Calculated properties

Formula & Theory & Work of separation [J/m²] & Shortest distance across [Å] & Interface dipole [eV] \\
\hline
film of Sr₃V₂O₈ (011̄5) on CuGaSe₂ (103) & r2SCAN+rVV10 & 0.952 & 1.94 & -1.87 \\